Calculated properties

[TPSS] CdPSe₃ in R3̄, #148, sulfur replacing phosphorus, x_S = 12.5%: net spin moment of the cell = 1 μB, largest spin moment on one atom = 0.155 μB
[DFT (PBE)] GaIn₂N₃ in P3m1, #156, neutral gallium vacancy defect (site 1 of 2), 36-atom host supercell: net spin moment of the cell = 2.95 μB, largest spin moment on one atom = 0.464 μB
[optB86b-vdW] MoWS₂Te₂, vanadium replacing molybdenum in a sheet, biaxial strain ε∥ = +2.4%, V doping level 25%: net spin moment of the cell = 0.963 μB, largest spin moment on one atom = 0.370 μB
[PW91] Ti₃N₂O₃ in Cm, #8, niobium replacing titanium (site 5 of 6), x_Nb = 16.7% (remark: doubtful): net spin moment of the cell = 0.006 μB, largest spin moment on one atom = 0.002 μB